At the PBEsol level, baddeleyite-type TiO2 shows a lowest zone-center optical phonon frequency (negative if imaginary) of 137.4 cm⁻¹.
According to PBE, ordered ScIn0.5Ga0.5O3 (space group P-3m1, No. 164) ([0001] axis strained uniaxially by -1.5%) has a lowest zone-center optical phonon frequency (negative if imaginary) of 64.75 cm⁻¹, a mean electronic dielectric constant ε_∞ of 4.800 and a mean long-wavelength refractive index of 2.191.
At the PET-OMat-S (machine-learned potential) level, ZnSnAs2 (space group P-4m2, No. 115) (at the lattice parameters of ZnSnP2) shows a lowest zone-center optical phonon frequency (negative if imaginary) of 34.11 cm⁻¹.
At the PET-OMat-S (machine-learned potential) level, ordered In0.75Al0.25As0.25Sb0.75 (space group R3m, No. 160) shows a lowest zone-center optical phonon frequency (negative if imaginary) of 35.79 cm⁻¹.
According to PBE, Cd3SSe2 (space group Imm2, No. 44) has a lowest zone-center optical phonon frequency (negative if imaginary) of 42.83 cm⁻¹.
According to SevenNet-l3i5 (machine-learned potential), layered antiperovskite Na4OI2 has a lowest zone-center optical phonon frequency (negative if imaginary) of 52.36 cm⁻¹.
According to SevenNet-l3i5 (machine-learned potential), Sr2HfPbO6 (space group I4/m, No. 87) has a lowest zone-center optical phonon frequency (negative if imaginary) of -104.0 cm⁻¹.
According to r2SCAN, fluorite-type LuH2 (space group Fm-3m) (+0.5% biaxial strain in the (111) plane) has a lowest zone-center optical phonon frequency (negative if imaginary) of 996.1 cm⁻¹.